Q: What does r2SCAN meta-GGA give for VWMo (space group No. 107)?
A: The highest phonon energy ħω_max is 39 meV.

Q: What does r2SCAN and r2SCAN+rVV10 give for SnGeS2 (space group No. 31)?
A: The highest polar longitudinal optical phonon frequency is 331 cm⁻¹.